r2SCAN+rVV10 with HSE06 band edges run on cubic CaF2(110) deposited on orthorhombic SrTa2O6(001), coincidence cell 2 finished: valence band discontinuity ΔE_v (positive if higher in CaF2) = -2.05 eV, conduction band discontinuity ΔE_c (positive if higher in CaF2) = 2.64 eV
r2SCAN+rVV10 run on tetragonal In(110)/orthorhombic BaI2(100) stack finished: smallest cross-interface atomic separation = 3.21 angstrom, potential step due to the interface dipole = -0.148 eV
r2SCAN run on PbMg2O4 [P4_122, no. 91] finished: ρ_calc = 6.20 g/cm³, energy relative to competing phases = 25 meV atom⁻¹, cohesion energy = 4.62 eV atom⁻¹
r2SCAN+rVV10 run on cubic Pt(111)/monoclinic MoO2(100) stack, coincidence cell 3 finished: work of separation per unit area = 2.09 J/m2, smallest cross-interface atomic separation = 2.05 angstrom, contact potential V_c = 1.50 eV